First-principles data

Q: What does r²SCAN+rVV10//rev-vdW-DF2 give for adsorbed cyclo-CH₂CHCHCHCHCH on the (211) surface of rhodium (remark: the same calculation in rev-vdW-DF2 missed its lab check; the slab's lower magnetic state isn't used)?
A: The formation energy ΔE_f with respect to gaseous CH₄ and H₂ is 4.35 eV.

Task: estimate the RPBE//rev-vdW-DF2 result for CH₃CHCH adspecies on the Si termination of Mo₅Si₃(110) (remark: the same calculation in rev-vdW-DF2 missed its lab check).
Answer: formation energy ΔE_f with respect to gaseous CH₄ and H₂ 3.07 eV